DFT results

Formula	Theory	Remark	Result
W-terminated WC (0001)–Cu3Au (111) interface	r2SCAN+rVV10	-	work of separation 3.84 J/m²; work of adhesion (at most twice the metal's surface energy) 3.26 J/m²; contact angle 0 degrees; spacing 2.25 Å
I4/mmm MoSi2 (110)/P-3m1 Mg3Sb2 (0001)	r2SCAN+rVV10	this method failed a lab check: work of separation	work of separation 1.66 J/m²
Pnma GeS (001)/P-4m2 InGaAs2 (100) [zincblende (110)]	r2SCAN+rVV10	-	work of separation 0.43 J/m²; shortest distance across 2.49 Å; interface dipole -0.01 eV
Pmn2_1 TaIrTe4 (001)/Fm-3m KF (100)	r2SCAN+rVV10	this method failed a lab check: work of separation	work of separation 0.20 J/m²
I4/mcm Mo5Si3 (110)/P6_3/mmc GaSe (0001)	r2SCAN+rVV10	this method failed a lab check: work of separation	work of separation 0.73 J/m²
OsO2 (110)–Rh (001) interface	r2SCAN+rVV10	-	work of separation 2.70 J/m²; work of adhesion (at most twice the metal's surface energy) 2.70 J/m²; contact angle 97 degrees; spacing 1.50 Å
P4_2/mmc PtS (110)/I-42d AgInTe2 (110)	r2SCAN+rVV10	-	work of separation 0.81 J/m²; shortest distance across 2.51 Å; interface dipole 0.48 eV
P4/nmm ZrSiSe (001)/I4_1/amd WB (001)	r2SCAN+rVV10	-	work of separation 0.81 J/m²; shortest distance across 2.68 Å; contact potential 0.19 eV
Pnma GeSe(001) on I-42d AgAlTe2(101)	r2SCAN+rVV10	-	work of separation 0.30 J/m²; shortest distance across 2.58 Å; interface dipole -0.09 eV
I4_1md NbP (101)/P-3m1 MgAl2C2 (0001)	r2SCAN+rVV10	this method failed a lab check: work of separation	work of separation 1.57 J/m²
C2/c V2Se9 (110)/Amm2 BaTiO3 (100)	r2SCAN+rVV10	-	work of separation 0.37 J/m²; shortest distance across 2.64 Å; interface dipole -0.39 eV
P4_2/mnm GeO2 (100)/I-42d SiO2 (110)	r2SCAN+rVV10	-	work of separation 0.80 J/m²; shortest distance across 1.66 Å; interface dipole 0.05 eV
P-3m1 AgScSe2 (10-10)/Pnma SnS (100)	r2SCAN+rVV10	-	work of separation 0.36 J/m²; shortest distance across 2.84 Å; interface dipole 0.86 eV
P-421c Pd4S(100) on P31c Si3N4(10-10)	r2SCAN+rVV10	this method failed a lab check: work of separation	work of separation 2.39 J/m²
Re(0001) on TiO2(100) (rutile structure)	r2SCAN+rVV10	this method failed a lab check: a work of adhesion's change between two substrates	work of separation 1.33 J/m²; work of adhesion (at most twice the metal's surface energy) 1.33 J/m²; contact angle 126 degrees
Cu(001) on Al-ended Ti3AlC2(0001) (312 MAX structure)	r2SCAN+rVV10	-	work of separation 3.41 J/m²; work of adhesion (at most twice the metal's surface energy) 3.41 J/m²; contact angle 47 degrees; spacing 1.86 Å
I4/mmm TaNi2 (001)/I4/mcm Ba3TiS5 (001)	r2SCAN+rVV10	this method failed a lab check: work of separation	work of separation 1.33 J/m²
Fm-3m MgO (100)/P4_2/mnm FeF2 (110)	r2SCAN+rVV10	-	work of separation 1.14 J/m²; shortest distance across 1.96 Å; interface dipole -1.99 eV
Ru(0001) on MoC(10−10) (tungsten carbide structure)	r2SCAN+rVV10	-	work of separation 5.44 J/m²; work of adhesion (at most twice the metal's surface energy) 5.44 J/m²; contact angle 47 degrees; spacing 1.58 Å
P6_3/mmc AuSn (10-11)/P-6m2 MoP (10-10)	r2SCAN+rVV10	-	work of separation 1.68 J/m²; shortest distance across 2.47 Å; contact potential -1.08 eV
P4/mmm NbRu (101)/Pm-3m SrTiO3 (110)	r2SCAN+rVV10	this method failed a lab check: work of separation	work of separation 2.44 J/m²
I-42m Cu2ZnGeSe4 (001)/P6_3/mmc MoSe2 (0001)	r2SCAN+rVV10	-	work of separation 0.36 J/m²; shortest distance across 2.49 Å; interface dipole 0.35 eV
Ir(001) on Si2N2O(110) (sinoite structure)	r2SCAN+rVV10	this method failed its lab check	work of separation 2.44 J/m²; work of adhesion (at most twice the metal's surface energy) 2.44 J/m²; contact angle 108 degrees
I41md NbAs(101) on F-43m SiC(110)	r2SCAN+rVV10	this method failed a lab check: work of separation	work of separation 2.67 J/m²